Simulation summary

Formula, Symmetry, Case, Functional, N(E) within ~0.2 eV of EF [states/eV per atom]
La1 Sc5 Zn4, -, "(101)-oriented film, about 10 Å thick (on the ordered crystal's own axes)", DFT-PBEsol, 1.291
Ti2Ni2Zn3, R-3m, -, vdW-DF2, 0.464